| formula | space group | system | theory | result |
|---|---|---|---|---|
| Pd<sub>5</sub>Sn | No. 155 | (10-10) surface plane, t<sub>film</sub> = 4.2 Å | HSE12s | E<sub>vac</sub> − E<sub>F</sub> 4.65 eV |
| Ag<sub>2</sub>Cu<sub>2</sub>Pd | No. 38 | - | EAM (force field) | average volume per atom 14.7 Å³ per atom |